DFT results

Compound	Symmetry	Case	Method	Result
CdPbO2	-	sheet, +1% biaxial strain in its plane	PBE+D3	mean electron mass 0.74 m_e
trigonal Ta3Nb3C2P4	P-3m1	-	r²SCAN	density 9.215 g/cm³; mean distance to the nearest neighbour 2.385 Å; lattice constant a 3.365 Å; lattice constant c 17.81 Å; mean distance from the P site to its 6 nearest neighbours 2.553 Å